Computed values

crystal; symmetry; case; functional; remark; surface energy σ [J/m2]
CaSO4; F-43m; (110) surface, 9.0 Å film; PBE+D4; doubtful: it includes the strain energy of another functional's geometry; 0.43